Computed values

Formula & System & Method & Remark & Energy of the final state relative to the neutral dangling bond alone and H2O in the gas [eV] \\
\hline
dangling bond on a Ge atom bound to three Si atoms in the vicinity of the unstrained Si$_{0.75}$Ge$_{0.25}$(001)–SiO$_2$ interface & 0.5 Å into the Si0.75Ge0.25 from interface 2, total charge 0, reaction: Ge• + H2O → Ge-OH + H & HISS & one path at one site in one model; the released atom ends up bonded, not free; the products have a lower arrangement; not checked against measurements & 1.31 \\